First-principles data

tetragonal (P42/nmc) ZrO2 with Si on 12.5% of the cation sites, with the dopants filling adjacent cation planes in turn, normal to the polar phase's c axis (stress-free, Zr28Si4O64 cell) was studied in r2SCAN meta-GGA (remark: the same calculation in r2SCAN+rVV10 missed its lab check; the tetragonal cell is distorted, and is tetragonal only on average), where its mean static permittivity (at fixed strain) equals 30.7, its lowest principal static permittivity (at fixed strain) equals 19.0, its middle principal static permittivity (at fixed strain) equals 35.8 and its highest principal static permittivity (at fixed strain) equals 37.3.
Within r2SCAN+rVV10, zinc blende AlN with Li on 16.7% of the cation sites and V on 16.7% of the cation sites (stress-free, one quasi-random Al32Li8V8N48 cell) (remark: not checked against measurements; an electronic state is unsure) is found to have a lattice constant a of 4.402 Å.
Within CCSD(T)//ωB97X-D3(BJ), the gas-phase dissociative electron attachment e⁻ + Hmmp → mmp⁻ + H (parent molecule: 1-methoxy-2-methyl-2-propanol, mmp: 1-methoxy-2-methyl-2-propoxyl radical) (remark: not checked against measurements) is found to have a thermochemical threshold energy at 0 K of 2.52 eV.
Within scalar-relativistic ωB97M-V, the Cu + I system (two neutral atoms in free space) (lowest-lying state found, central collision (b = 0), energy in the centre-of-mass frame) (remark: not checked against measurements) is found to have a distance of closest approach (at 1000 eV) of 0.636 Å and a distance of closest approach (at 3000 eV) of 0.4567 Å.
Within TASK, an O vacancy near the interface in Hf0.5Zr0.5O2/SiO2/Si(001) (4.7 Å into the amorphous Hf0.5Zr0.5O2 from interface 3, the second interface of SiO2 with Hf0.5Zr0.5O2, at a site bonded to 2 Hf + 1 Zr) (remark: one site in one model; the glass itself may hold the carrier; includes a wider rearrangement of the stack; not converged with the cell's size; a lower structure may be missing; the same calculation in HSE06 missed its lab check) is found to have a transition level above valence band of Si (+2/0) of 0.55 eV.
Within ωB97M-V//ωB97X-D3(BJ), the gas-phase dissociation BH2(vinyl)⁺ → BH2 + C2H3⁺ (remark: not checked against measurements) is found to have a dissociation energy at 0 K of 3.68 eV.
An O atom (neighbours Zn at 1.98 Å (which has 5 O), In at 2.06 Å (5 O), In at 2.18 Å (5 O); 3.78 Å from the defect) at an O vacancy holding one H (charge -1; as H on metal; the missing O was bonded to 3 In; nearest metals In at 1.5 Å, In at 2.2 Å, Ga at 2.5 Å, In at 2.7 Å and In at 3.5 Å) in amorphous In-Ga-Zn oxide (In:Ga:Zn = 3:1:2) was studied in r2SCAN meta-GGA (remark: not checked against measurements; a learned potential made the glass; it may ionize in a larger cell; metals trap two of the electrons, and in HSE06 such forms are almost never as stable as charge +1; includes a lasting rearrangement of the glass; without the cell's charged background, about 0.2 eV higher per unit of positive charge; with the core hole its sign may differ), where its initial-state O 1s binding-energy shift (relative to its element's mean in the defect-free film) equals -0.70 eV and its initial-state O 1s binding-energy shift (relative to the same atom without the defect) equals -0.62 eV.
The reaction OH(surface) + 1/2 Cl2(g) → Cl(surface) + 1/2 O2(g) + 1/2 H2(g) on MgO(111) pre-hydroxylated to 13.1 bridging OH/nm², with 6.6 OH/nm² subsequently displaced by Cl (A = 0.92 nm² per surface cell) was studied in HSE06//r2SCAN+rVV10 (remark: not checked against measurements), where its mean reaction energy (from zero up to this coverage) equals 1.81 eV.
dissociative electron ionisation of an isolated Ge(SiH3)2 molecule into Ge(SiH3)⁺, neutral SiH3 and 2 outgoing electrons was studied in B2GP-PLYP-D3(BJ)//ωB97X-D3(BJ) (remark: not checked against measurements), where its thermochemical threshold energy at 0 K equals 9.97 eV.
the gas-phase dissociation HfCl(OMe) → Hf(OMe) + Cl was studied in ωB97M-V//ωB97X-D3(BJ) (remark: not checked against measurements; the spin-orbit correction may lower a closed shell slightly too much), where its bond dissociation energy at 0 K equals 5.24 eV.
The sodium interstitial (Na_{i}) in Si-I (+1 charge state, 1 × 10²⁰ defects per cm³, excluding phonon scattering by free carriers) was studied in r2SCAN + T-matrix and Boltzmann transport (remark: this method missed its lab check on dopants that give free carriers), where its reduction of the lattice thermal conductivity at 300 K equals 32 % and its added thermal resistivity at 300 K equals 2.8 m K/kW.
An ordered monolayer of the phosphonic acid C10H6F17O3P (R-PO(OH)2 → RPO3H* + ½ H2, R = 1H,1H,2H,2H-perfluorodecyl) on pristine W(110) (surface density 3.54 molecules per nm², 1 in each cell) was studied in BEEF-vdW on rev-vdW-DF2 geometries (remark: this kind of calculation missed its lab check; such changes were mostly too negative), where its change in work function on coating equals -0.04 eV.
Antisite nitrogen on the gallium sublattice (NGa) in wurtzite GaN (μ_tot(q = +1) = 1 μB, μ_tot(q = 0) = 0 μB) was studied in HISS (remark: the carrier moves to other atoms on the way, and a lower barrier may exist; from an extrapolated curve; such barriers missed their lab check, and real ones can be far lower), where its classical capture barrier from the configuration-coordinate curves (hole capture at charge 0) equals 2.03 eV.
An O atom (in C9H23Al2O2; bonded to C and 2 Al; one of 2 alike) of the adsorbed product of the step O-SiMe3* + [AlMe2(OiPr)]2 → O-Al2Me3(OiPr)2* + SiMe4 (earlier: SiMe3(NMe2) binds at O-H and loses NMe2 as HNMe2) on hydroxylated α-cristobalite SiO2(101) (single silanols, 4.9 OH/nm²) (coverage 0.61 × 10¹⁴ cm⁻²) was studied in PBEsol ΔSCF on r2SCAN+rVV10 geometries (remark: its lab check passed, but had no case like this; the product may have lower forms), where its core-level O 1s binding energy (from the vacuum level of the adsorbate-free surface, calibrated to one measured line) equals 537.96 eV and its core-level O 1s binding-energy shift (relative to the substrate's own line) equals 0.02 eV.
N,N'-dimethyl-2,4-pentanediimine (enamine) adsorbed on bare Cu(111) (coverage 1.14 per nm², intact) was studied in rev-vdW-DF2 (remark: the same calculation in r2SCAN+rVV10 missed its lab check), where its adsorption energy (negative if bound) equals -1.14 eV.
Within LDA + Kubo-Greenwood on PBEsol geometries, vacancies created by randomly removing Co atoms in CoSi (P2_13) (Co-site fraction 12%, overall site fraction 6.2/100, no phonons, direction-averaged) (remark: not checked against measurements; unreliable and perhaps mostly an artifact, as the method gives even the perfect crystal a sizable resistivity; the host has few or slow carriers, so it may be off severalfold) is found to have a residual resistivity of 335 μΩ cm and a residual resistivity per defect concentration of 54 μΩ cm per % of sites.
Within r2SCAN+rVV10, polar orthorhombic (Pca21) Hf0.5Zr0.5O2 with Nb on 12.5% of the cation sites and N on 6.25% of the anion sites (stress-free, one quasi-random Hf14Zr14Nb4O60N4 cell, single domain, axis 1 the long one and 3 along the polarization as counted from fluorite) is found to have a clamped-ion piezoelectric constant e33 of 0.64 C/m², an internal-strain part of the piezoelectric constant e33 of -2.03 C/m² and a clamped-ion elastic constant C33 of 447 GPa.
An O atom (bonded to 4 Hf at 2.12 to 2.24 Å; 4.3 Å into the monoclinic HfO2(010) from the electrode's outer plane) in a stack of monoclinic HfO2(010) between Mo(110) electrodes with 5.6 more O per nm² was studied in LAK ΔSCF on r2SCAN geometries (remark: atoms' shifts narrowly missed their lab check; one small model of the interface; the oxide's binding energies are probably too high), where its core-level O 1s binding energy (from the Fermi level, calibrated to one measured line) equals 531.08 eV.
Within ωB97X-D3(BJ), gaseous GaMe2(SMe)⁺ (doublet, cation of: (methanethiolato)dimethylgallium) is found to have a Hirshfeld charge on the Ga atom of 0.62 e, a Hirshfeld charge on each methyl ligand of -0.02 e, a Hirshfeld charge on the methanethiolato ligand of 0.43 e, a Hirshfeld spin population on the Ga atom of 0.04, a Hirshfeld spin population on each methyl ligand of 0 and a Hirshfeld spin population on the methanethiolato ligand of 0.96.
Within B3LYP-D4/C-PCM, the aqueous-phase hydrolysis of the Ge-O linkage by H3O⁺ in the GeH2(SiH3)-OH cluster representing SiGe (1 M etchant, 3 more waters treated explicitly, associative channel) (remark: this method missed its lab check) is found to have a Gibbs energy rise at 25 °C (between the two points that set ωB97M-V's barrier) of 31.7 kJ/mol.
Within vdW-DF2, CH3 adsorbed on Ru(0001), with a full layer of H in fcc hollows (coverage 0.99 per nm², intact) (remark: at best metastable, as a reacted form is lower in r2SCAN+rVV10) is found to have a shortest bond from adsorbate C to surface Ru of 2.27 Å.
cerium-doped HfO2, antipolar orthorhombic phase (Pbca), dopant concentration 6.25% of cation sites (film constrained in plane to the (001) net of the polar phase, biaxially strained by -1%, own lowest-energy orientation, alloy modeled by one Hf30Ce2O64 SQS) was studied in r2SCAN meta-GGA (remark: not checked against measurements), where its calculated band gap (counting any defect levels) equals 2.53 eV.
Within PBE0-D3(BJ)/SMD//B3LYP-D4 with 12 explicit outer waters, the aqueous-phase conversion of [Ir(H2O)6]³⁺ to [IrCl(H2O)5]²⁺ by coordination of Cl⁻ and loss of H2O (remark: the same calculation in ωB97M-V/SMD missed its lab check; the method's mean absolute error on like measurements is 2.2 log units) is found to have a log10 of the binding constant at 25 °C of 3.7.
The initial uptake of RuO4 after the inhibitor benzotriazole (100 Pa; a full layer wherever it stays) on clean TiN(100) versus amorphous SiO2 with a surface OH density of 4.1 per nm² (under 10 Pa of precursor) was studied in transition-state theory on optB88-vdW//r2SCAN+rVV10 (no better than guessing on published processes) (remark: r2SCAN+rVV10 missed its lab check on sticking probabilities; first steps on ideal surfaces, not a film's selectivity; one patch of a glass that a learned potential made; the limits are for a further step that takes 1 s or no time; the slab has a lower form; this approach missed its lab check on selectivity; uptake on SiO2 may be too low; uptake on TiN(100) is rough), where its lower limit of log10 of the uptake rate on TiN(100) over that on SiO2 (150 °C) equals 6.1, its lower limit of log10 of the uptake rate on TiN(100) over that on SiO2 (250 °C) equals 0.3, its lower limit of log10 of the uptake rate on TiN(100) over that on SiO2 (350 °C) equals -1.8, its upper limit of log10 of the uptake rate on TiN(100) over that on SiO2 (150 °C) equals 18.1, its upper limit of log10 of the uptake rate on TiN(100) over that on SiO2 (250 °C) equals 5.5 and its upper limit of log10 of the uptake rate on TiN(100) over that on SiO2 (350 °C) equals 6.7.